FeAgS2 [P63/mmc] by PBEsol -> density of states N(E) averaged over approximately E_F ± 0.2 eV 0.936 states/eV per atom, spin polarization ratio near the Fermi energy -90.64 %, max. atomic spin moment m_s 0.899 μB
Nb5Te4 [I4/m], +3% uniaxial deformation along [001] by LDA (remark: doubtful: the average over energy may be far from the value at the Fermi level itself, and can even change the other way) -> density of states N(E) averaged over approximately E_F ± 0.2 eV 0.671 states/eV per atom
V2HfC2 [P3m1], in the HfTi2C2 lattice by r2SCAN -> density of states N(E) averaged over approximately E_F ± 0.2 eV 0.557 states/eV per atom, spin polarization ratio near the Fermi energy 34.47 %, max. atomic spin moment m_s 1.306 μB
Al2AuPd [P-3m1] by HSE12s -> density of states N(E) averaged over approximately E_F ± 0.2 eV 0.359 states/eV per atom, mean Fermi speed 10.88 10⁵ m/s
Ni3Cr [Pmmm], +0.5% (001) biaxial strain by PBEsol (remark: doubtful: the cells may be in different spin or electronic states, so their differences needn't come from the stated change) -> density of states N(E) averaged over approximately E_F ± 0.2 eV 1.319 states/eV per atom
MoCrV8 [C2/m] by PBEsol -> density of states N(E) averaged over approximately E_F ± 0.2 eV 1.364 states/eV per atom, Hill shear modulus 44.46 GPa, E_VRH 124.7 GPa, ν_VRH 0.402, longitudinal wave velocity of the polycrystalline aggregate 6.179 km/s, speed of sound (shear waves, polycrystal) 2.499 km/s
NiCo2TiSi5 [P3m1], +0.8% uniaxial deformation along [11-20] by PBEsol -> density of states N(E) averaged over approximately E_F ± 0.2 eV 0.419 states/eV per atom, strain energy per atom 0.534 meV atom⁻¹, stress along the uniaxial loading direction (positive for tension) 1.613 GPa
CoHf2Ge [P21/m] by vdW-DF3-opt1 -> density of states N(E) averaged over approximately E_F ± 0.2 eV 0.911 states/eV per atom
V5Te2 [I4/mmm] by OFR2 -> density of states N(E) averaged over approximately E_F ± 0.2 eV 0.974 states/eV per atom
Al3TiHf4 [Fmmm] by r2SCAN -> density of states N(E) averaged over approximately E_F ± 0.2 eV 0.939 states/eV per atom
PtRh2Y3 [P4/mmm] by r2SCAN+SOC (remark: doubtful) -> density of states N(E) averaged over approximately E_F ± 0.2 eV 0.411 states/eV per atom
ordered Ta0.5Nb2.5Ir [P-4m2] by r2SCAN -> density of states N(E) averaged over approximately E_F ± 0.2 eV 0.527 states/eV per atom
ReCa2O4 [I4/mmm] by PBEsol -> density of states N(E) averaged over approximately E_F ± 0.2 eV 0.263 states/eV per atom
MoZrSi [I4/mmm] by HSE06 -> density of states N(E) averaged over approximately E_F ± 0.2 eV 0.368 states/eV per atom
AlPd3WMo2Ge2 [Pm] by PBEsol -> density of states N(E) averaged over approximately E_F ± 0.2 eV 0.779 states/eV per atom
RuMg2Ca [Cmcm] by LDA -> density of states N(E) averaged over approximately E_F ± 0.2 eV 0.498 states/eV per atom